formula; case; method; remark; lower bound of log10 of the Si₃N₄-to-SiO₂ uptake-rate ratio at 550 °C; upper bound of the log10 uptake-rate ratio of Si₃N₄ to SiO₂ at 550 °C
NH₂/NH-terminated a-Si₃N₄ (4.3 and 4.3 nm⁻², respectively) versus OH-terminated a-SiO₂ (4.1 nm⁻²); "initial uptake of MoCl5 after the inhibitor acetylacetone (enol) (100 Pa; a full layer wherever it stays), under 10 Pa of precursor"; transition-state theory on HSE06-D3(BJ)//r2SCAN+rVV10 (no better than guessing on published processes); "r2SCAN+rVV10 missed its lab check on sticking probabilities; first steps on ideal surfaces, not a film's selectivity; one patch of a glass that a learned potential made; the limits are for a further step that takes 1 s or no time; the slab has a lower form; this approach missed its lab check on selectivity; uptake on Si3N4 may be too high; uptake on SiO2 may be too low"; -35.0; -22.2